Computed values

r²SCAN gives TiWO5(100) surface in Pmn21, orthorhombic (5.7-Å-thick slab) a mean distance to the nearest neighbour of 1.775 Å, a distance between the film's outermost nuclei of 5.725 Å and a shortest distance between two atoms of 1.693 Å. PBEsol predicts that TaMoCN(11-20) surface in P-6m2, hexagonal (7.2-Å-thick slab) has a mean distance to the nearest neighbour of 2.055 Å, a distance between the film's outermost nuclei of 6.025 Å and a shortest distance between two atoms of 1.993 Å. PBEsol predicts that praseodymium sesquioxide(0001) surface in P-3m1, trigonal (5.9-Å-thick slab) has a mean distance to the nearest neighbour of 2.341 Å, a distance between the film's outermost nuclei of 4.125 Å and a shortest distance between two atoms of 2.276 Å. r²SCAN predicts that ordered Sn0.5Ge0.5S0.5Se0.5(11-20) surface in R3m, rhombohedral (8.0-Å-thick slab) has a mean distance to the nearest neighbour of 2.550 Å, a distance between the film's outermost nuclei of 6.337 Å and a shortest distance between two atoms of 2.506 Å. PBE+D3(BJ) gives a 2D sheet of CuGaI4 in C2/m, monoclinic (1 monolayer) a mean distance to the nearest neighbour of 2.802 Å, a height between the outermost atoms of 3.405 Å, a lattice constant a of 3.996 Å and a lattice constant b of 6.901 Å. PBEsol predicts that ordered PbSe0.5Te0.5(11-20) surface in R-3m, rhombohedral (4.4-Å-thick slab) has a mean distance to the nearest neighbour of 2.871 Å, a distance between the film's outermost nuclei of 2.366 Å and a shortest distance between two atoms of 2.821 Å. PBEsol gives the (110) surface of ZnO in F-43m (9.7 Å film) a mean distance to the nearest neighbour of 1.921 Å, a distance between the film's outermost nuclei of 8.084 Å and a shortest distance between two atoms of 1.852 Å. PBE predicts that Fe2Ni(0001) surface in P-3m1, trigonal (7.4-Å-thick slab) has a mean distance to the nearest neighbour of 2.375 Å, a distance between the film's outermost nuclei of 6.284 Å and a shortest distance between two atoms of 2.311 Å. PBE gives the (110) surface of B2 AlRu in Pm-3m (8.5 Å film) a mean distance to the nearest neighbour of 2.589 Å, a distance between the film's outermost nuclei of 6.338 Å and a shortest distance between two atoms of 2.584 Å. PBE gives CoNiSi2(010) surface in Pmc21, orthorhombic (5.8-Å-thick slab) a mean distance to the nearest neighbour of 2.229 Å, a distance between the film's outermost nuclei of 4.836 Å and a shortest distance between two atoms of 2.198 Å. PBEsol gives CaPbS2(11-20) surface in R-3m, rhombohedral (8.1-Å-thick slab) a mean distance to the nearest neighbour of 2.716 Å, a distance between the film's outermost nuclei of 6.029 Å and a shortest distance between two atoms of 2.688 Å. PBEsol gives the (11-20) surface of Al5P3As2 in R3m (5.9 Å film) a mean distance to the nearest neighbour of 2.364 Å, a distance between the film's outermost nuclei of 4.505 Å and a shortest distance between two atoms of 2.322 Å.